Calculated properties

| formula | symmetry | functional | E_f [eV per atom] |
|---|---|---|---|
| Cd2S2Se3TeZn4 | Cm | PBEsol | -0.61 |